Computed values

the gas-phase ion-pair formation e⁻ + Zr(iPr)Cl3 → ZrCl3⁻ + iPr⁺ + e⁻ by r2SCAN-D4//ωB97X-D3(BJ) (remark: not checked against measurements; a ground state's spin is unsure) => thermodynamic threshold (T = 0 K) 8.63 eV
gas-phase electron-impact ion-pair formation InOI + e⁻ → InO⁺ (weakly bound complex) + I⁻ + e⁻ by PBE0-D3(BJ)//ωB97X-D3(BJ) (remark: not checked against measurements) => thermodynamic threshold (T = 0 K) 8.07 eV